Calculated properties

formula & symmetry & theory & local spin moment on Yb [μ_B] \\
\hline
YbVO₄ & I4₁/amd & MS2 & 0.95 \\